Simulation summary

Crystal, System, Method, Remark, Result
a free-standing (111) film of 5 cation layers cut from non-polar orthorhombic (Pbcn) ZrO2, "indexed on a 5.0 × 5.6 × 5.2 Å cell, with 2 H2O taken up on each face per 48 Å² cell", r2SCAN+rVV10, not checked against measurements; the Pbcn crystal isn't quite a minimum; it may have no barrier to the lower form; only metastable, energy measured from the monoclinic (P21/c) bulk and a reservoir of free H2O at 0 K 248.5 meV per cation; energy relative to the most stable structure found for this film 73 meV per cation
a free-standing (001) film of 6 cation layers cut from monoclinic (P21/c) HfO2, with 3 H2O taken up on each face per 26 Å² cell, r2SCAN on r2SCAN+rVV10 geometries, not checked against measurements, energy measured from the monoclinic (P21/c) bulk and a reservoir of free H2O at 0 K -132.4 meV per cation